{"formula": "non-crystalline In-Zn oxide of metal composition In:Zn = 2:1", "case": "In atom (bonded to 5 O at 2.04 to 2.18 Å), non-defective cell, melt-quench realization 4", "xc": "HSE06 on r2SCAN geometries", "remark": "such values missed their lab check, which had only other elements; a learned potential made the glass", "¹¹⁵In NQCC (C_Q) [MHz]": 299}
{"formula": "amorphous In-Zn oxide (In:Zn = 5:1)", "case": "In atom (bonded to 4 O; 3.95 Å from the defect) at interstitial H (charge -1; as H on metal; nearest metals In at 1.8 Å, In at 2.3 Å, In at 2.4 Å, In at 3.6 Å and In at 3.7 Å)", "xc": "HSE06 on r2SCAN geometries", "remark": "such values missed their lab check, which had only other elements; a learned potential made the glass; usually not the lowest form at this charge; includes a lasting rearrangement of the glass", "¹¹⁵In NQCC (C_Q) [MHz]": 251}
{"formula": "In-Ga-Zn oxide (amorphous, 2:1:2 metal atomic ratio)", "case": "In atom (bonded to 6 O; to 5 O without the defect; 2.91 Å from the defect) at an O vacancy (charge +2; the missing O was bonded to 2 In and 1 Zn; nearest metals In at 2.3 Å, Zn at 2.6 Å, Zn at 2.8 Å, In at 2.9 Å and Zn at 3.2 Å)", "xc": "r²SCAN", "remark": "such values missed their lab check, which had only other elements; a learned potential made the glass", "¹¹⁵In NQCC (C_Q) [MHz]": 338, "asymmetry ηQ of the quadrupole coupling tensor": 0.49}
{"formula": "In-Ga-Zn oxide (amorphous, 10:1:1 metal atomic ratio)", "case": "In atom (with a share of the trapped electrons; neighbours O at 2.16, 2.22, 2.26 and 2.28 Å; nearest metal In at 2.87 Å; 1.91 Å from the defect) at an O vacancy with one H 2.3 Å away (charge -1; as H on metal; the missing O was bonded to 3 In; the metals nearest to the vacant site are In at 1.5 Å, In at 1.9 Å, In at 2.3 Å, In at 3.1 Å and In at 3.5 Å)", "xc": "r²SCAN", "remark": "such values missed their lab check, which had only other elements; a learned potential made the glass; it may ionize in a larger cell; metals trap two of the electrons, and in HSE06 such forms are almost never as stable as charge +1; the sign means little, as η is near 1", "¹¹⁵In NQCC (C_Q) [MHz]": 320, "asymmetry ηQ of the quadrupole coupling tensor": 0.89}
{"formula": "amorphous In-Ga oxide (In:Ga = 1:1)", "case": "In atom (bonded to 5 O; 3.84 Å from the defect) at an O vacancy (charge +2; the missing O was bonded to 1 In and 2 Ga; nearest metals Ga at 1.8 Å, Ga at 2.3 Å, In at 2.5 Å, In at 3.1 Å and In at 3.4 Å)", "xc": "LAK on r2SCAN geometries", "remark": "such values missed their lab check, which had only other elements; a learned potential made the glass", "¹¹⁵In NQCC (C_Q) [MHz]": 408}
{"formula": "In-Ga-Zn oxide (amorphous, 5:1:6 metal atomic ratio)", "case": "In atom (bonded to 5 O at 2.12 to 2.34 Å), non-defective cell, melt-quench realization 6", "xc": "HSE06 on r2SCAN geometries", "remark": "such values missed their lab check, which had only other elements; a learned potential made the glass", "¹¹⁵In NQCC (C_Q) [MHz]": 257}
{"formula": "amorphous In2O3", "case": "In atom (bonded to 5 O; 3.89 Å from the defect) at an O vacancy (charge +2; the missing O was bonded to 4 In; nearest metals In at 2.5 Å, In at 2.5 Å, In at 2.5 Å, In at 2.7 Å and In at 3.5 Å)", "xc": "r²SCAN", "remark": "such values missed their lab check, which had only other elements; a learned potential made the glass", "¹¹⁵In NQCC (C_Q) [MHz]": -218, "asymmetry ηQ of the quadrupole coupling tensor": 0.70}
{"formula": "non-crystalline In-Ga oxide of metal composition In:Ga = 2:1", "case": "In atom (bonded to 6 O; 3.84 Å from the defect) at an O vacancy holding one H (charge -1; as H on metal; the missing O was bonded to 3 In and 1 Ga; nearest metals In at 1.9 Å, Ga at 2.1 Å, In at 2.1 Å, In at 2.6 Å and In at 3.3 Å)", "xc": "r²SCAN", "remark": "such values missed their lab check, which had only other elements; a learned potential made the glass; the structure isn't a minimum in HSE06; it may ionize in a larger cell; metals trap two of the electrons, and in HSE06 such forms are almost never as stable as charge +1", "¹¹⁵In NQCC (C_Q) [MHz]": 245, "asymmetry ηQ of the quadrupole coupling tensor": 0.47}
{"formula": "non-crystalline In-Ga oxide of metal composition In:Ga = 1:2", "case": "In atom (bonded to 6 O at 2.12 to 2.25 Å), non-defective cell, melt-quench realization 4", "xc": "HSE06 on r2SCAN geometries", "remark": "such values missed their lab check, which had only other elements; a learned potential made the glass", "¹¹⁵In NQCC (C_Q) [MHz]": 115}
{"formula": "low-density a-InGaZnO4 model with ρ = 4.75 g·cm⁻³", "case": "In atom (bonded to 6 O; to 5 O without the defect; 3.97 Å from the defect) at an O vacancy (charge +2; the missing O was bonded to 2 In and 1 Ga; nearest metals Ga at 2.1 Å, In at 2.3 Å, In at 3.2 Å, In at 3.2 Å and Zn at 4.0 Å)", "xc": "LAK on r2SCAN geometries", "remark": "such values missed their lab check, which had only other elements; a learned potential made the glass; includes a lasting rearrangement of the glass; the sign means little, as η is near 1", "¹¹⁵In NQCC (C_Q) [MHz]": -243}
{"formula": "non-crystalline In-Ga oxide of metal composition In:Ga = 3:1", "case": "In atom (bonded to 6 O at 2.03 to 2.52 Å), non-defective cell, melt-quench realization 8", "xc": "HSE06 on r2SCAN geometries", "remark": "such values missed their lab check, which had only other elements; a learned potential made the glass", "¹¹⁵In NQCC (C_Q) [MHz]": -391}
{"formula": "In-Ga-Zn oxide (amorphous, 2:1:3 metal atomic ratio)", "case": "In atom (bonded to 6 O; to 5 O without the defect; 3.19 Å from the defect) at interstitial H (charge +1; as a hydroxyl; nearest metals Zn at 2.4 Å, Zn at 2.5 Å, Zn at 2.6 Å, Ga at 2.9 Å and Zn at 3.2 Å)", "xc": "LAK on r2SCAN geometries", "remark": "such values missed their lab check, which had only other elements; a learned potential made the glass; includes a lasting rearrangement of the glass", "¹¹⁵In NQCC (C_Q) [MHz]": 250}
{"formula": "In-Ga-Zn oxide (amorphous, 5:1:3 metal atomic ratio)", "case": "In atom (bonded to 5 O; to 4 O without the defect; 3.76 Å from the defect) at an O vacancy holding one H (charge -1; as H on metal; the missing O was bonded to 4 In; nearest metals In at 1.8 Å, In at 1.9 Å, In at 2.1 Å, In at 2.8 Å and Ga at 3.7 Å)", "xc": "LAK on r2SCAN geometries", "remark": "such values missed their lab check, which had only other elements; a learned potential made the glass; it may ionize in a larger cell; metals trap two of the electrons, and in HSE06 such forms are almost never as stable as charge +1", "¹¹⁵In NQCC (C_Q) [MHz]": 200}
{"formula": "amorphous In-Ga oxide (In:Ga = 1:5)", "case": "In atom (bonded to 5 O; 3.40 Å from the defect) at an O vacancy with one H 3.0 Å away (charge -1; as H on metal; the missing O was bonded to 3 Ga; the metals nearest to the vacant site are Ga at 1.4 Å, Ga at 1.7 Å, Ga at 2.2 Å, Ga at 3.5 Å and Ga at 3.5 Å)", "xc": "LAK on r2SCAN geometries", "remark": "such values missed their lab check, which had only other elements; a learned potential made the glass; metals trap two of the electrons, and in HSE06 such forms are almost never as stable as charge +1; includes a lasting rearrangement of the glass", "¹¹⁵In NQCC (C_Q) [MHz]": 158}
{"formula": "In-Ga-Zn oxide (amorphous, 3:2:1 metal atomic ratio)", "case": "In atom (bonded to 6 O; 3.49 Å from the defect) at an O vacancy holding one H (charge +1; as H on metal; the missing O was bonded to 1 In, 2 Ga and 1 Zn; nearest metals Ga at 1.9 Å, In at 2.4 Å, Zn at 2.5 Å, Ga at 2.6 Å and Ga at 3.5 Å)", "xc": "HSE06 on r2SCAN geometries", "remark": "such values missed their lab check, which had only other elements; a learned potential made the glass; the sign means little, as η is near 1", "¹¹⁵In NQCC (C_Q) [MHz]": -186}
{"formula": "In-Ga-Zn oxide (amorphous, 1:1:2 metal atomic ratio)", "case": "In atom (bonded to 5 O; 3.10 Å from the defect) at interstitial H (charge -1; as H on metal; nearest metals Ga at 1.7 Å, Zn at 2.2 Å, In at 2.2 Å, Zn at 2.8 Å and In at 3.1 Å)", "xc": "LAK on r2SCAN geometries", "remark": "such values missed their lab check, which had only other elements; a learned potential made the glass; usually not the lowest form at this charge; the sign means little, as η is near 1", "¹¹⁵In NQCC (C_Q) [MHz]": -194}
{"formula": "non-crystalline In-Zn oxide of metal composition In:Zn = 1:2", "case": "In atom (bonded to 5 O; 3.94 Å from the defect) at an O vacancy (charge +2; the missing O was bonded to 2 In and 2 Zn; nearest metals Zn at 2.1 Å, Zn at 2.3 Å, In at 2.4 Å, In at 2.4 Å and Zn at 2.8 Å)", "xc": "HSE06 on r2SCAN geometries", "remark": "such values missed their lab check, which had only other elements; a learned potential made the glass; includes a lasting rearrangement of the glass", "¹¹⁵In NQCC (C_Q) [MHz]": 174}
{"formula": "In-Ga-Zn oxide (amorphous, 4:1:1 metal atomic ratio)", "case": "In atom (bonded to 6 O; 2.60 Å from the defect) at interstitial H (charge +1; as a hydroxyl; nearest metals In at 2.5 Å, In at 2.6 Å, In at 2.6 Å, In at 2.7 Å and Ga at 2.8 Å)", "xc": "LAK on r2SCAN geometries", "remark": "such values missed their lab check, which had only other elements; a learned potential made the glass", "¹¹⁵In NQCC (C_Q) [MHz]": -71}
{"formula": "non-crystalline In-Zn oxide of metal composition In:Zn = 1:3", "case": "In atom (with a share of the trapped electrons; neighbours O at 2.12, 2.16 and 2.18 Å; H at 2.01 Å; nearest metal Zn at 2.68 Å; 1.53 Å from the defect) at an O vacancy holding one H (charge -1; as H on metal; the missing O was bonded to 1 In and 3 Zn; nearest metals In at 1.5 Å, Zn at 1.8 Å, Zn at 1.9 Å, Zn at 2.2 Å and In at 3.3 Å)", "xc": "LAK on r2SCAN geometries", "remark": "such values missed their lab check, which had only other elements; a learned potential made the glass; it may ionize in a larger cell; metals trap two of the electrons, and in HSE06 such forms are almost never as stable as charge +1", "¹¹⁵In NQCC (C_Q) [MHz]": 79, "asymmetry ηQ of the quadrupole coupling tensor": 0.34}
{"formula": "In-Ga-Zn oxide (amorphous, 2:3:1 metal atomic ratio)", "case": "In atom (bonded to 5 O; 1.96 Å from the defect) at an O vacancy (charge +2; the missing O was bonded to 4 In; nearest metals In at 2.0 Å, In at 2.3 Å, In at 2.3 Å, In at 2.4 Å and Ga at 3.8 Å)", "xc": "HSE06 on r2SCAN geometries", "remark": "such values missed their lab check, which had only other elements; a learned potential made the glass; includes a lasting rearrangement of the glass; the sign means little, as η is near 1", "¹¹⁵In NQCC (C_Q) [MHz]": 153}
{"formula": "In-Ga-Zn oxide (amorphous, 3:1:2 metal atomic ratio)", "case": "In atom (bonded to 6 O; 3.69 Å from the defect) at interstitial H (charge -1; as H on metal; nearest metals In at 1.9 Å, In at 2.0 Å, Zn at 2.3 Å, Zn at 2.8 Å and In at 3.2 Å)", "xc": "r²SCAN", "remark": "such values missed their lab check, which had only other elements; a learned potential made the glass; usually not the lowest form at this charge", "¹¹⁵In NQCC (C_Q) [MHz]": 337, "asymmetry ηQ of the quadrupole coupling tensor": 0.31}